1. substitutional H at a lattice site 3.9 Å below the stepped Ru(10-15) surface, H at the vacancy edge, cost of creating the vacancy included: rev-vdW-DF2 height of H above the clean surface's top atoms -4.77 Å, displacement of H from the lattice site 1.38 Å, distance from H to the nearest Ru 1.94 Å, Bader charge of H -0.13 e, largest displacement of a host atom 0.04 Å
2. hydrogen replacing one host atom in the outermost plane of the platinum (111) surface, H at the vacancy edge, cost of creating the vacancy included: rev-vdW-DF2 height of H above the clean surface's top atoms 0.82 Å, displacement of H from the lattice site 1.97 Å, distance from H to the nearest Pt 1.75 Å, Bader charge of H -0.03 e, largest displacement of a host atom 0.09 Å
3. H in a subsurface interstitial site below the Si-terminated (10-11) face of MoSi2 in its hexagonal form, 7 H adatoms per cell (9.8 nm⁻²), the most weakly bound one moved to its preferred subsurface site no deeper than 2.15 Å while the rest remain adsorbed: rev-vdW-DF2 height of H above the clean surface's top atoms -2.19 Å, distance from H to the nearest Mo 1.84 Å, distance from H to the nearest Si 1.94 Å, distance from H to the nearest other H of the layer 3.14 Å, Bader charge of H -0.40 e
4. interstitial H in the Cu(100) subsurface, most favorable subsurface site in the 2.15–4.3 Å depth range for the most weakly adsorbed atom at a coverage of 15.4 H atoms per nm² (9 per supercell), the rest left on the surface: rev-vdW-DF2 (remark: metastable, as a structure with another adatom moved lies lower) height of H above the clean surface's top atoms -3.49 Å, distance from H to the nearest Cu 1.84 Å, distance from H to the nearest other H of the layer 4.85 Å, Bader charge of H -0.21 e
5. H in place of one Si atom 5.1 Å below the Si/Ti-terminated Ti5Si3(0001) surface, H sits at the side of the vacancy, whose formation is included: rev-vdW-DF2 height of H above the clean surface's top atoms -5.79 Å, displacement of H from the lattice site 1.22 Å, distance from H to the nearest Ti 1.91 Å, Bader charge of H -0.70 e, largest displacement of a host atom 0.10 Å